Calculated properties

low-density amorphous structure of InGaZnO$_{4}$ at 5.53 grams per cubic centimetre, Zn atom (neighbours O at 1.87, 1.95 and 2.19 Å; H at 1.69 Å; nearest metal Ga at 2.91 Å; 1.69 Å from the defect) at an O vacancy holding one H (charge -1; as H on metal; the missing O was bonded to 1 Ga and 3 Zn; nearest metals Zn at 2.0 Å, Ga at 2.2 Å, Zn at 2.5 Å, Zn at 2.5 Å and Zn at 2.7 Å)
functional: HSE06 on r²SCAN geometries
remark: such values missed their lab check; a learned potential made the glass; it may ionize in a larger cell; metals trap two of the electrons, and in HSE06 such forms are almost never as stable as charge +1
⁶⁷Zn quadrupolar coupling constant C_Q: 23.8 MHz
η$_{Q}$: 0.61

In-Ga-Zn oxide (amorphous, 2:1:1 metal atomic ratio), Zn atom (bonded to 4 O; 3.52 Å from the defect) at an O vacancy holding two H (charge +2; as one H on metal and a hydroxyl; the missing O was bonded to 1 In, 1 Ga and 2 Zn; nearest metals In at 1.8 Å, Zn at 2.0 Å, Zn at 2.2 Å, Ga at 2.4 Å and Zn at 3.6 Å)
functional: LAK on r²SCAN geometries
remark: such values missed their lab check; a learned potential made the glass
⁶⁷Zn quadrupolar coupling constant C_Q: 24.4 MHz

amorphous In-Ga-Zn oxide (In:Ga:Zn = 1:1:2), Zn atom (bonded to 4 O; 3.64 Å from the defect) at interstitial H (charge +1; as a hydroxyl; nearest metals Zn at 2.3 Å, In at 2.6 Å, In at 2.8 Å, Ga at 2.8 Å and Zn at 3.3 Å)
functional: HSE06 on r²SCAN geometries
remark: such values missed their lab check; a learned potential made the glass; the sign means little, as η is near 1
⁶⁷Zn quadrupolar coupling constant C_Q: -23.7 MHz

a-Ga-Zn-O (cation ratio Ga:Zn = 2:1), Zn atom (bonded to 4 O at 1.90 to 2.03 Å), sample 1, generated by quenching, no defect introduced
functional: r²SCAN
remark: such values missed their lab check; a learned potential made the glass
⁶⁷Zn quadrupolar coupling constant C_Q: 31.7 MHz
η$_{Q}$: 0.48

In-Ga-Zn oxide (amorphous, 5:1:3 metal atomic ratio), Zn atom (neighbours O at 1.93, 1.94 and 2.04 Å; H at 1.64 Å; nearest metal In at 2.75 Å; 1.64 Å from the defect) at an O vacancy holding one H (charge -1; as H on metal; the missing O was bonded to 3 In and 1 Zn; nearest metals In at 1.9 Å, Zn at 2.3 Å, In at 2.3 Å, In at 2.5 Å and In at 3.7 Å)
functional: r²SCAN
remark: such values missed their lab check; a learned potential made the glass; it may ionize in a larger cell; metals trap two of the electrons, and in HSE06 such forms are almost never as stable as charge +1
⁶⁷Zn quadrupolar coupling constant C_Q: 15.6 MHz
η$_{Q}$: 0.39

In-Ga-Zn oxide (amorphous, 5:1:6 metal atomic ratio), Zn atom (bonded to 4 O; 3.44 Å from the defect) at an O vacancy holding one H (charge -1; as H on metal; the missing O was bonded to 1 In, 1 Ga and 2 Zn; nearest metals Zn at 2.0 Å, In at 2.1 Å, Zn at 2.3 Å, Ga at 2.4 Å and Zn at 2.9 Å)
functional: r²SCAN
remark: such values missed their lab check; a learned potential made the glass; it may ionize in a larger cell; metals trap two of the electrons, and in HSE06 such forms are almost never as stable as charge +1; the sign means little, as η is near 1
⁶⁷Zn quadrupolar coupling constant C_Q: -25.1 MHz
η$_{Q}$: 1

a-In-Zn-O (cation ratio In:Zn = 1:3), Zn atom (bonded to 3 O; to 4 O without the defect; 2.13 Å from the defect) at an O vacancy holding one H (charge -1; as H on metal; the missing O was bonded to 1 In and 3 Zn; nearest metals In at 1.4 Å, Zn at 1.8 Å, Zn at 2.1 Å, Zn at 2.7 Å and Zn at 3.3 Å)
functional: r²SCAN
remark: such values missed their lab check; a learned potential made the glass; it may ionize in a larger cell; metals trap two of the electrons, and in HSE06 such forms are almost never as stable as charge +1
⁶⁷Zn quadrupolar coupling constant C_Q: 28.3 MHz
η$_{Q}$: 0.57

a-In-Zn-O (cation ratio In:Zn = 1:1), Zn atom (bonded to 4 O; 2.71 Å from the defect) at an O vacancy holding one H (charge +1; as H on metal; the missing O was bonded to 1 In and 3 Zn; nearest metals Zn at 1.9 Å, Zn at 2.0 Å, Zn at 2.1 Å, Zn at 2.7 Å and In at 3.0 Å)
functional: r²SCAN
remark: such values missed their lab check; a learned potential made the glass; includes a lasting rearrangement of the glass; the sign means little, as η is near 1
⁶⁷Zn quadrupolar coupling constant C_Q: -19.6 MHz
η$_{Q}$: 0.92

In-Ga-Zn oxide (amorphous, 1:1:4 metal atomic ratio), Zn atom (bonded to 4 O; 3.64 Å from the defect) at an O vacancy holding two H (charge +2; as one H on metal and a hydroxyl; the missing O was bonded to 2 Ga and 1 Zn; nearest metals Ga at 1.8 Å, Zn at 1.9 Å, Ga at 2.0 Å, Ga at 3.2 Å and Ga at 3.4 Å)
functional: HSE06 on r²SCAN geometries
remark: such values missed their lab check; a learned potential made the glass
⁶⁷Zn quadrupolar coupling constant C_Q: -19.1 MHz

a-In-Zn-O (cation ratio In:Zn = 1:5), Zn atom (bonded to 3 O; to 4 O without the defect; 1.66 Å from the defect) at an O vacancy (charge 0; the missing O was bonded to 1 In and 3 Zn; nearest metals Zn at 1.7 Å, Zn at 1.8 Å, Zn at 2.1 Å, In at 2.2 Å and Zn at 2.9 Å)
functional: LAK on r²SCAN geometries
remark: such values missed their lab check; a learned potential made the glass; it may ionize in a larger cell
⁶⁷Zn quadrupolar coupling constant C_Q: -9.2 MHz

In-Ga-Zn oxide (amorphous, 3:1:2 metal atomic ratio), Zn atom (bonded to 4 O; 3.32 Å from the defect) at interstitial H (charge -1; as a hydroxyl; nearest metals Zn at 2.5 Å, Ga at 2.9 Å, In at 2.9 Å, Ga at 2.9 Å and In at 3.0 Å)
functional: r²SCAN
remark: such values missed their lab check; a learned potential made the glass; it may ionize in a larger cell; metals trap two of the electrons, and in HSE06 such forms are almost never as stable as charge +1
⁶⁷Zn quadrupolar coupling constant C_Q: 32.6 MHz
η$_{Q}$: 0.24

amorphous In-Zn oxide (In:Zn = 1:2), Zn atom (bonded to 4 O; 2.89 Å from the defect) at an O vacancy (charge 0; the missing O was bonded to 2 In and 2 Zn; nearest metals Zn at 1.7 Å, In at 1.8 Å, In at 2.1 Å, Zn at 2.9 Å and Zn at 3.5 Å)
functional: LAK on r²SCAN geometries
remark: such values missed their lab check; a learned potential made the glass; it may ionize in a larger cell
⁶⁷Zn quadrupolar coupling constant C_Q: -28.6 MHz